At the one-shot HSE06 on r²SCAN+rVV10 orbitals and geometries level, an unsupported 8-cation-layer ZrO$_2$ (011) slab cleaved from the monoclinic P21/c phase (surface loading of 4 H$_2$O for every 38 Å² of each face) (remark: not checked against measurements; some molecules are loosely bound and turn easily; sensitive to the arrangement of H) shows a change in ionisation energy from the bare film (from the bulk band edge, mean of both faces) of -0.95 eV.

At the one-shot HSE06 on r²SCAN+rVV10 orbitals and geometries level, an unsupported 8-cation-layer Hf$_{0.5}$Zr$_{0.5}$O$_2$ (011) slab cleaved from the monoclinic P21/c phase (alternating Hf/Zr layers, coverage of 1 H$_2$O per 38 Å² surface cell on each side) (remark: not checked against measurements; sensitive to the arrangement of H) shows a change in ionisation energy from the bare film (from the bulk band edge, mean of both faces) of -0.13 eV.

According to one-shot HSE06 on r²SCAN+rVV10 orbitals and geometries, a free-standing (-111) film of 8 cation layers cut from monoclinic (P21/c) HfO2 (with 4 H2O taken up on each face per 44 Å² cell) (remark: not checked against measurements; some molecules are loosely bound and turn easily; sensitive to the arrangement of H) has a change in ionisation energy from the bare film (from the bulk band edge, mean of both faces) of -1.82 eV.

At the one-shot HSE06 on r²SCAN+rVV10 orbitals and geometries level, a free-standing (100) film of 6 cation layers cut from rutile (P42/mnm) TiO2 (2×2 cell, with 3 NH3 taken up on each face per 54 Å² cell) (remark: not checked against measurements; sensitive to the arrangement of H) shows a change in ionisation energy from the bare film (from the bulk band edge, mean of both faces) of -2.85 eV.